Calculations on CaMgTi4O8 (space group Amm2, #38) with SevenNet-l3i5 (machine-learned potential) yield a bulk modulus of 179 GPa.
Calculations on La3Bi2Te (space group P-3m1, #164) with DFT-PBEsol yield a bulk modulus of 56 GPa.
Calculations on Au2AgAl (space group P4/mmm, #123) with DFT-PBEsol yield a bulk modulus of 141 GPa.
With PET-OMat-S (machine-learned potential), we obtain for Hf3AlC (space group Cmcm) a bulk modulus of 138 GPa.
With Stillinger-Weber (force field), we obtain for CdHg5Se6 (space group P31m, #157) a bulk modulus of 52 GPa.
Calculations on ordered In0.75Ga0.25As (space group Pm-3m, #221) with DFT-r2SCAN yield a bulk modulus of 75 GPa.
With DFT-PBEsol, we obtain for YMnFeSi2 (space group I-4m2, #119) a bulk modulus of 151 GPa.
With DFT-PBEsol, we obtain for ordered AlAs0.25Sb0.75 (space group P3m1, #156) a bulk modulus of 57 GPa.
With DFT-PBEsol, we obtain for Mg8Ag6AlGa (space group I4/mmm) a bulk modulus of 66 GPa.
Calculations on Ag3GeS4 (space group Pmn2_1, #31) with PET-MAD-S 1.6 (machine-learned potential) yield a bulk modulus of 47 GPa.
With PET-MAD-S 1.6 (machine-learned potential), we obtain for HfAg4Zn5 (space group P4/mmm, #123) a bulk modulus of 94 GPa.
With DFT-PBEsol, we obtain for Pd7SnP2 (space group Fmmm, #69) (remark: doubtful: it relaxed to a cell whose proportions differ from the given one's by over 8%) a bulk modulus of 182 GPa.
Calculations on LaAu2In (space group P6_3/mmc, #194) with DFT-PBEsol yield a bulk modulus of 93 GPa.
With SevenNet-l3i5 (machine-learned potential), we obtain for Nb2SnO6 (space group C2/m, #12) a bulk modulus of 87 GPa.
Calculations on Rb2TeBr3ClI2 (space group Cm, #8) with DFT-r2SCAN yield a bulk modulus of 10 GPa.
With DFT-HSE06, we obtain for La2SnPbO2 (space group P4mm, #99) a bulk modulus of 63 GPa.
With EAM (force field), we obtain for Ta5W4Pd (space group P4/mmm, #123) a bulk modulus of 225 GPa.
Calculations on Y3NiGa3Sn2 (space group P-62m, #189) with DFT-PBEsol yield a bulk modulus of 77 GPa.
Calculations on La3Ag3Ga6AlIn2 (space group F222, #22) with MACE-MPA-0 (machine-learned potential) yield a bulk modulus of 70 GPa.
With PET-MAD-S 1.6 (machine-learned potential), we obtain for YZn4Ga2 (space group Cmmm, #65) a bulk modulus of 80 GPa.
Calculations on CsSnBi (space group P6_3mc, #186) with PET-MAD-S 1.6 (machine-learned potential) yield a bulk modulus of 18 GPa.
With DFT-PBEsol, we obtain for Rb2LiHgF6 (space group Fm-3m, #225) a bulk modulus of 43 GPa.
Calculations on Al5AsTe2Se2 (space group Immm, #71) with PET-OMAD-S (machine-learned potential) yield a bulk modulus of 60 GPa.
Calculations on Ca4ZrPd5 (space group P4/mmm, #123) with DFT-PBEsol yield a bulk modulus of 73 GPa.